DFT results

Sn3Se4S2, freestanding sheet
functional: HSE06@PBE
calculated lowest direct bandgap: 2.064 eV